1. sapphire (Al2O3), Ni-on-Al substitution, charge -1, spin 1, about C3 symmetry, nucleus: Al with 6 O at 1.82 to 1.98 Å, 3.52 Å from the atom with the most spin, mean of 3 alike: HSE06 hybrid DFT (remark: the isotropic part lacks core polarization) principal ²⁷Al hyperfine value (smallest in size) 0.62 MHz, principal ²⁷Al hyperfine value (middle in size) 0.92 MHz, principal ²⁷Al hyperfine value (largest in size) 2.22 MHz